With GGA-PBEsol, we obtain for the point defect Bi(Sn) in Na3Sn2F6Cl (R-3c, no. 167) (1 of 4 replaced) (remark: doubtful: the k-mesh, or the interpolation on it, may be too coarse) a net spin moment of the cell of 0.500 μB and a largest spin moment on one atom of 0.056 μB.
With LDA, we obtain for the point defect V(Zn)^{×} (site 1 of 2) in CdZnS2 (Pmm2, no. 25) (24-atom simulation cell) (remark: doubtful: the moment doesn't fit the electron count, so bands are partly filled on this k-mesh) a net spin moment of the cell of 1.339 μB and a largest spin moment on one atom of 0.300 μB.